- NaLiCr2F8 (Immm): DFT (r2SCAN) (remark: doubtful: it includes the strain energy of another functional's geometry) ΔE_mix vs. P2/m LiCrF4 and P2/m NaCrF4 10.11 meV per atom